With HSE, we obtain for Ag on Zr's site in monoclinic ZrO2 (space group P21/c) (charge +2, spin 1/2, about C1 symmetry, nucleus: Zr with 7 O at 2.03 to 2.28 Å, 2.17 Å from the atom with the most spin) (remark: a lower, rearranged state exists; the isotropic part is numerically unsure by about 3 MHz; the isotropic part lacks core polarization) an A(⁹¹Zr) principal value (smallest in magnitude) of 11.0 MHz, an A(⁹¹Zr) principal value (middle in magnitude) of 12.1 MHz and a ⁹¹Zr principal hyperfine coupling constant of largest magnitude of 12.6 MHz.